Simulation summary

Lithium at the aluminum position paired with lithium at the aluminum position in aluminum nitride (charge -1, spin 1/2, about C1 symmetry, nucleus: N with 1 N at 1.40 Å, 1 Li at 1.95 Å and 2 Al at 1.95 Å, with the most spin) was studied in HSE06 (remark: the ground state is unsure), where its principal component of A(¹⁴N) with the smallest absolute value equals -3.54 MHz, its ¹⁴N principal hyperfine coupling constant (middle by magnitude) equals -4.37 MHz, its ¹⁴N hyperfine A-tensor eigenvalue with the largest absolute value equals 66.6 MHz and its core spin-polarisation contribution to the ¹⁴N Fermi contact term equals -23.0 MHz.